Computed values

[r2SCAN] rhombohedral La2Ca3 (space group #166) (remark: metallic, and in good metals electrons carry most of the heat): B/G = 1.79, longitudinal speed of sound = 3.34 km s⁻¹, transverse elastic wave velocity vt = 1.89 km s⁻¹, average speed of sound = 2.10 km s⁻¹, characteristic Debye temperature Θ = 180 K, amorphous limit of the lattice thermal conductivity = 0.33 W/(m·K)
[r2SCAN] SrBON (space group P21/c): B/G = 2.13, longitudinal speed of sound = 5.75 km s⁻¹, transverse elastic wave velocity vt = 3.09 km s⁻¹, average speed of sound = 3.45 km s⁻¹, characteristic Debye temperature Θ = 440 K, amorphous limit of the lattice thermal conductivity = 1.2 W/(m·K)
[r2SCAN] epsilon-VO(PO4) (space group Cc): B/G = 1.36, longitudinal speed of sound = 5.89 km s⁻¹, transverse elastic wave velocity vt = 3.59 km s⁻¹, average speed of sound = 3.97 km s⁻¹, characteristic Debye temperature Θ = 520 K, amorphous limit of the lattice thermal conductivity = 1.4 W/(m·K)
[r2SCAN] rhombohedral NiV3Nb2 (space group #166) (remark: metallic, and in good metals electrons carry most of the heat): B/G = 2.70, longitudinal speed of sound = 6.30 km s⁻¹, transverse elastic wave velocity vt = 3.14 km s⁻¹, average speed of sound = 3.52 km s⁻¹, characteristic Debye temperature Θ = 430 K, amorphous limit of the lattice thermal conductivity = 1.2 W/(m·K)
[r2SCAN] MgZnSnF6 (space group P312): B/G = 3.04, longitudinal speed of sound = 5.03 km s⁻¹, transverse elastic wave velocity vt = 2.41 km s⁻¹, average speed of sound = 2.71 km s⁻¹, characteristic Debye temperature Θ = 336 K, amorphous limit of the lattice thermal conductivity = 0.95 W/(m·K)
[r2SCAN] orthorhombic NiScB3 (space group #63) (remark: metallic, and in good metals electrons carry most of the heat): B/G = 1.24, longitudinal speed of sound = 9.50 km s⁻¹, transverse elastic wave velocity vt = 5.92 km s⁻¹, average speed of sound = 6.52 km s⁻¹, characteristic Debye temperature Θ = 928 K, amorphous limit of the lattice thermal conductivity = 2.7 W/(m·K)
[r2SCAN] benitoite-type CaKP3O9: B/G = 2.13, longitudinal speed of sound = 5.55 km s⁻¹, transverse elastic wave velocity vt = 2.98 km s⁻¹, average speed of sound = 3.33 km s⁻¹, characteristic Debye temperature Θ = 403 K, amorphous limit of the lattice thermal conductivity = 1.1 W/(m·K)
[r2SCAN] hexagonal Bi4Rh6Ca (space group #187) (remark: metallic, and in good metals electrons carry most of the heat): B/G = 4.28, longitudinal speed of sound = 3.91 km s⁻¹, transverse elastic wave velocity vt = 1.65 km s⁻¹, average speed of sound = 1.87 km s⁻¹, characteristic Debye temperature Θ = 206 K, amorphous limit of the lattice thermal conductivity = 0.55 W/(m·K)